amorphous oxide with a metal composition of In:Ga:Zn = 2:1:3, Zn atom (bonded to 4 O; 3.89 Å from the defect) at an O vacancy (charge 0; the missing O was bonded to 1 In, 1 Ga and 2 Zn; nearest metals Zn at 1.6 Å, Zn at 1.6 Å, In at 2.0 Å, Ga at 2.3 Å and Zn at 3.3 Å)
functional: HSE06 on r2SCAN geometries
remark: such values missed their lab check; a learned potential made the glass
electric quadrupole interaction constant C_Q(⁶⁷Zn): 16.3 MHz

cubic diamond (C), B_C-Be_C associate, charge 0, spin 1/2, about Cs symmetry, nucleus: C with 4 C at 1.53 to 1.56 Å, 2.43 Å from the atom with the most spin
functional: DD-PBE0 on HSE06 geometries
remark: probably depends on the cell's size
¹³C Fermi contact term a: 10.7 MHz
dipolar part of the ¹³C hyperfine interaction, (A∥ − A_iso)/2: 4.42 MHz
atomic spin population (Voronoi partitioning): 0.030 electrons

NbSi2 [P6222], free-standing 1.62 nm thick (10-10) film, 23 atomic layers, both faces Si-terminated and cut 0.66 Å above the next Si layer, 300 K, current along [0001]
functional: PBEsol on rescaled r2SCAN geometries
remark: not checked against measurements
ballistic-limit G/W: 6.06 G₀/nm
Sharvin conductance per unit cross section GSh/A: 0.291 ×10¹⁵ S/m²
per-area ballistic conductance ratio (G/A)/(G/A)_bulk: 0.829
electrical conductivity normalized to the bulk value for the same constant relaxation time: 0.323

2H-AlN, Y_Al-Zn_Al associate, charge 0, spin 1/2, about Cs symmetry, nucleus: N with 2 Al at 1.86 to 1.87 Å, 1 Zn at 2.07 Å and 1 Y at 2.17 Å, with the most spin
functional: hybrid DFT (HSE06)
principal component of A(¹⁴N) with the smallest absolute value: -6.43 MHz
intermediate-magnitude principal value of the ¹⁴N hyperfine tensor: -6.85 MHz
¹⁴N HFC tensor principal value of greatest magnitude: 83.5 MHz
core spin-polarisation contribution to the ¹⁴N Fermi contact term: -30.0 MHz